Calculations on Cs2InBiI6 [R-3] with MACE-MPA-0 (machine-learned potential) yield a wavenumber of the lowest-lying optical phonon at the Brillouin zone centre (negative if imaginary) of 17.47 cm⁻¹.
With GGA-PBEsol, we obtain for V4IrNi3 [R-3m, No. 166] a magnetic moment per atom of 0.1 μB per atom.
With r2SCAN meta-GGA, we obtain for RuW3Ni2Ag2Al8 [Fmmm, No. 69] a cell volume per atom of 14 A^3/atom.
With GGA-PBEsol, we obtain for Ti2InAl [P4/mmm] a bulk elastic modulus of 114 GPa.
With HSE06 hybrid DFT, we obtain for HfZrS3Te [P3m1] a N(E) within ~0.2 eV of EF of 0.174 states/eV per atom.
With HSE06 hybrid DFT, we obtain for Au7Ni [I4/mmm] a formation enthalpy of 0.1 eV/atom.
Calculations on La2CuIrAs2O2 [P-4m2, No. 115] (biaxial ε∥ = -4.5%, (001) plane) with r2SCAN meta-GGA yield a cell volume per atom of 18 A^3/atom.
With PBEsol+DMFT, we obtain for Ru5CoNi2 [I4/mmm, No. 139] (pressurized to 4 GPa) a theoretical energy gap of 0.0 eV.
With r2SCAN meta-GGA, we obtain for YNiSb [F-43m] an electron effective mass m* of 0.75 m_e.
Calculations on HfNb2Pd15Si3 [Cmmm, No. 65] (under uniaxial strain of +1.6% in the [010] direction) with GGA-PBEsol yield a N(E) within ~0.4 eV of EF of 0.628 states/eV per atom, a ΔE vs. the undeformed cell of 2.187 meV per atom and a uniaxial tensile stress (negative in compression) of 2.914 GPa.
With SCAN+rVV10, we obtain for Nd2Cu2Cd [Immm, No. 71] (remark: doubtful: it includes the strain energy of another functional's geometry) a formation enthalpy of -0.2 eV/atom.
With r2SCAN meta-GGA, we obtain for Sr2LaNbO6 [C2/m, No. 12] (same cell size and shape as Ba2LaNbO6) a theoretical energy gap of 3.6 eV.
With vdW-DF-cx, we obtain for In3S4 [Cmmm, No. 65] (under uniaxial strain of -2% in the [010] direction) a N(E) within ~0.2 eV of EF of 0.139 states/eV per atom and a uniaxial tensile stress (negative in compression) of -2.271 GPa.
Calculations on octahydridosilsesquioxane (Si2O3H2) [R-3] with rev-vdW-DF2 yield an electron effective mass m* of 1.25 m_e.
With PET-OMat-S (machine-learned potential), we obtain for ordered Ba2.5Sr1.5CaZn [Imm2, No. 44] a formation enthalpy of -0.1 eV/atom.
Calculations on α-strontium metasilicate (under uniaxial strain of +1.2% in the [010] direction) with r2SCAN meta-GGA (remark: doubtful) yield a hole effective mass (harmonic mean over directions) of 4.553 m_e.